According to PBE, CsTc2P2 in No. 139 has a theoretical density of 5.64 g/cc, an E_hull (compound itself excluded from the hull) of 61 meV atom⁻¹, a cohesive energy E_c of 4.71 eV atom⁻¹ and an electronic DOS g(E_F) of 0.90 per eV per atom.
According to PBE, Be(HCO2)2 in No. 122 has a theoretical density of 0.77 g/cc, an E_hull (compound itself excluded from the hull) of 113 meV atom⁻¹ and a cohesive energy E_c of 5.35 eV atom⁻¹.
At the r²SCAN+U level, LaGdCoAlO6 in No. 2 shows a theoretical density of 7.41 g/cc and an E_hull (compound itself excluded from the hull) of 21 meV atom⁻¹.
According to PBE, Cu3SnSe2S2 in No. 31 has a magnetization M of 0.00 μ_B/atom.